First-principles data

compound; symmetry; experiment; functional; formation energy from the elements [eV atom⁻¹]
CaSn; Cmcm; formation enthalpy -38 kcal/mol (298 K); DFT-PBEsol; -0.7